a-In–Ga–Zn–O with cation ratio In:Ga:Zn = 5:1:6, Ga atom (bonded to 4 O at 1.85 to 1.88 Å), quenched structure 3, no defects by DFT (r2SCAN) (remark: such values missed their lab check; a learned potential made the glass) -> gallium-71 quadrupolar coupling C_Q -11.0 MHz, EFG asymmetry parameter η 0.23
dissociative electron attachment to gas-phase BClBr yielding Br⁻ and BCl by CCSD(T)//ωB97X-D3(BJ) (remark: not checked against measurements) -> thermodynamic threshold (T = 0 K) -0.75 eV
amorphous InGaZnO4 (cooled at 270 K/ps), O atom (bonded to 3 In and 1 Ga at 1.86 to 2.23 Å), defect-free, quenched sample 1 by LAK on r2SCAN geometries (remark: such values missed their lab check; a learned potential made the glass) -> ¹⁷O QCC (C_Q) 1.65 MHz
bare Cu(111), ordered monolayer of the phosphonic acid C2H7O3P (R-PO(OH)2 → RPO3H* + ½ H2, R = ethyl), 3.64 molecules per nm², 1 per cell by r2SCAN+rVV10 on rev-vdW-DF2 geometries (remark: this kind of calculation missed its lab check; such changes were mostly too negative) -> work function shift ΔΦ on coating -1.07 eV
amorphous In-Ga-Zn oxide (In:Ga:Zn = 1:1:4), In atom (with a share of the trapped electrons; neighbours O at 2.10, 2.20, 2.30 and 2.40 Å; nearest metal Zn at 2.68 Å; 4.08 Å from the defect) at interstitial H (charge -1; as a hydroxyl; nearest metals Ga at 2.4 Å, Zn at 2.5 Å, Zn at 2.6 Å, Ga at 2.8 Å and Ga at 3.0 Å) by LAK ΔSCF on r2SCAN geometries (remark: not checked against measurements; a learned potential made the glass; it may ionize in a larger cell; metals trap two of the electrons, and in HSE06 such forms are almost never as stable as charge +1; without the cell's charged background, about 0.2 eV higher per unit of positive charge) -> In 3d binding energy relative to the average for indium in the defect-free film -0.61 eV
β-Si3N4(0001) with 6.0 OH and 6.0 NH per nm², reaction O-H* + Ru(tmm)(CO)3 → O-Ru(CO)3(tmm·H)* (Ru(tmm)(CO)3 = tricarbonyl(trimethylenemethane)ruthenium), 1.50 nm² cell by optB88-vdW//r2SCAN+rVV10 (remark: r2SCAN+rVV10 missed its lab check on barriers; a lower path may exist; the slab has a lower form) -> activation energy from the adsorbed state 1.38 eV, ΔETS (vs. separated reactants) 0.68 eV
bare GaN(10-10) slab with one Sc replacing the nearest like top-layer atom that is not bonded to the active site, reaction NH3(g) → NH2* + H* (dissociative adsorption; NH2 goes to the Ga atom and H to the N atom) at two bonded surface atoms (bare Ga and bare N), 1.32 nm² supercell by r2SCAN+rVV10 -> zero-point correction to ETS, with the separated reactants as the zero of energy -0.03 eV, zero-point energy correction to the reaction energy from the separated reactants to the product 0.11 eV
corundum Al2O3, fully optimized at 0 GPa, R-3c space group by r2SCAN+rVV10 (remark: not checked against measurements; the corundum cell's phonons weren't tested) -> smallest unit cell dimension 4.750 Å, middle value of the three lattice constants 4.750 Å, max(a, b, c) 12.963 Å, cell volume divided by the number of formula units 42.21 Å³, max. displacement from ideal site 0.00 Å
anti-NiAs-type RhB by LAK (remark: not checked against measurements) -> G/A (ballistic) across (0001) 0.479 ×10¹⁵ S/m², G/A (ballistic) across (10-10) 0.341 ×10¹⁵ S/m², G/A (ballistic) across (11-20) 0.348 ×10¹⁵ S/m², G/A (ballistic) across (10-11) 0.409 ×10¹⁵ S/m², ⟨G/A⟩ in the ballistic limit, averaged over all plane normals 0.402 ×10¹⁵ S/m²
Ti2Ga3 (space group P4/m), r2SCAN structure by DFT (r2SCAN) -> product of bulk resistivity and electron mean free path for current along a, with constant mean free path 14.1 ×10⁻¹⁶ Ω m², c-axis ρ₀λ figure of merit in the constant-mean-free-path approximation 19.4 ×10⁻¹⁶ Ω m², ratio λ/⟨σ⟩ of mean free path to direction-averaged conductivity (constant λ) 15.5 ×10⁻¹⁶ Ω m²
CH₂CH* → C₂H₂* + H* on the Si-terminated C54-TiSi₂(111) surface by r2SCAN+rVV10//rev-vdW-DF2 (remark: not checked against measurements) -> surface reaction energy ΔE, each adsorbate in its own cell 0.05 eV
hexagonal La₂Ni₂I (space group P-6m2, no. 187), r²SCAN geometry by DFT-PBEsol (remark: without dispersion, so weakly bound layers or chains may lie too far apart) -> product of bulk resistivity and electron mean free path for current along a, with constant mean free path 17.5 ×10⁻¹⁶ Ω m², c-axis ρ₀λ figure of merit in the constant-mean-free-path approximation 51.7 ×10⁻¹⁶ Ω m², ratio λ/⟨σ⟩ of mean free path to direction-averaged conductivity (constant λ) 22.4 ×10⁻¹⁶ Ω m²
bare Co(0001), reaction MoO2Cl2 → MoOCl2* + O* (dissociative adsorption), 0.84 nm² cell by rev-vdW-DF2//r2SCAN+rVV10 (remark: r2SCAN+rVV10 missed its lab check on barriers; other bonds change too) -> activation barrier relative to an intermediate 0.74 eV, relative energy of the transition state (zero = separated reactants) -1.60 eV, reverse activation energy from an intermediate 0.26 eV
ZnO, beryllium at the zinc position, charge state q = 0 by PBEsol (partly with r2SCAN force constants) + T-matrix (remark: not checked against measurements) -> phonon-scattering resonance frequency f_res 5.3 THz
Al substituting for Ti at the coincidence interface of C54 TiSi2(001) with Ru(0001), 0.79 nm² of interface per impurity atom, 1:3 surface cell coincidence, in-plane misorientation 29.9°, Ru slab strained by 2% and 1.4%, a axis shortest and c axis longest by DFT (r2SCAN) (remark: this method missed its lab check; an idealized interface, with no sites tried inside the Ru; the conductor would break within itself first) -> Rice-Wang strengthening energy per solute atom (positive = strengthening, negative = embrittling), solute remaining on the TiSi₂ surface -0.28 eV, segregation-induced change in W_sep per unit area (solute staying on the TiSi₂ fracture surface) -0.06 J/m^2
tungstenite (WS₂) (space group P6₃/mmc, no. 194), yttrium at the tungsten position by r2SCAN+rVV10 with HSE06 band edges (remark: this method missed its lab check) -> q_max (stable charge states) 0.00 e
a-GaZnO (Ga:Zn = 1:5), Zn atom (neighbours O at 1.88, 1.94 and 2.21 Å; nearest metal Zn at 2.80 Å; 1.83 Å from the defect) at an O vacancy (charge +1; the missing O was bonded to 1 Ga and 2 Zn; nearest metals Ga at 1.8 Å, Zn at 1.8 Å, Zn at 1.8 Å, Zn at 3.1 Å and Zn at 3.4 Å) by DFT (r2SCAN) (remark: a learned potential made the glass; this form is never the stable one in HSE06) -> site-projected s spin magnetisation (PAW sphere) 0.020 electrons, p-orbital spin population in the atom's PAW sphere 0.026 electrons, d-orbital spin population in the atom's PAW sphere 0.018 electrons
a-SiO₂ with a surface OH coverage of 4.1 per nm², inhibitor layer of butylamine (bound by BuNH2 + OH* → C4H10N* + H2O), surface cell area 1.45 nm² by rev-vdW-DF2//r2SCAN+rVV10 (remark: r2SCAN+rVV10 missed its lab check on layers' densities and losses; one patch of a glass that a learned potential made; the slab has a lower form; this layer may not form) -> ΔE_rxn per added molecule, 0 → 0.7 nm⁻² -0.01 eV, ΔE_rxn per added molecule, 0.7 → 1.4 nm⁻² 0.17 eV, ΔE_rxn per added molecule, 1.4 → 2.1 nm⁻² 0.16 eV, ΔE_rxn per added molecule, 2.1 → 2.8 nm⁻² 0.16 eV
a-InZnO (In:Zn = 1:1), In atom (bonded to 5 O; 3.86 Å from the defect) at interstitial H (charge -1; as a hydroxyl; nearest metals In at 2.7 Å, In at 2.7 Å, In at 2.9 Å, In at 3.1 Å and Zn at 3.1 Å) by HSE06 on r2SCAN geometries (remark: such values missed their lab check, which had only other elements; a learned potential made the glass; it may ionize in a larger cell; metals trap two of the electrons, and in HSE06 such forms are almost never as stable as charge +1; includes a lasting rearrangement of the glass) -> C_Q(¹¹⁵In) 323 MHz
Al at the coherent interface of Cu(111) with two sheets of h-BN, one solute atom per 0.66 nm², matched at 1:1 surface cells, rotated by 0°, BN strained by 0.7% and 0.7% by r2SCAN+rVV10 (remark: not checked against measurements; an idealized interface, with no sites tried inside the BN; may not be fully relaxed; includes a transfer of charge that parted faces wouldn't have) -> ΔE_seg (free surface) for a solute moving from a bulk Cu substitutional site onto the BN fracture surface, negative if bound 4.12 eV
L10 PtZn, r²SCAN geometry by DFT (r2SCAN) -> G/A (ballistic) across (001) 0.857 ×10¹⁵ S/m², G/A (ballistic) across (100) 0.659 ×10¹⁵ S/m², G/A (ballistic) across (110) 0.606 ×10¹⁵ S/m², G/A (ballistic) across (101) 0.718 ×10¹⁵ S/m², G/A (ballistic) across (111) 0.675 ×10¹⁵ S/m²
gaseous Ni(CO)⁺, doublet, cation of: carbonylnickel by ωB97X-D3(BJ) -> ZPE 0.203 eV
complex of Zr_Mo and a nearby H adatom in unsupported monolayer 2H-MoS₂ by dielectric-dependent range-separated hybrid r2SCAN -> stable charge state at midgap Fermi level -1 e, upper end of the range of stable charges 1 e, lowest stable charge state -1 e
the reaction SiClF3* → SiClF2* + F* on Si-terminated MnP-type RhSi(011) (axes b < a < c) by harmonic transition-state theory on r2SCAN+rVV10//rev-vdW-DF2 (remark: the same calculation in rev-vdW-DF2 missed its lab check on barriers) -> log10 kf(200 °C) in s⁻¹ 4.4, log10 kf(300 °C) in s⁻¹ 5.8, log10 kf(400 °C) in s⁻¹ 6.7, log10(k_rev/s⁻¹) at 300 °C, per site at unit coverages -4.3, log10 of the reaction probability per incident gas molecule at 300 °C -6.9